{"compound": "NaAlP2S6", "space_group": "Fdd2", "method": "r2SCAN", "calculated band gap [eV]": 2.94}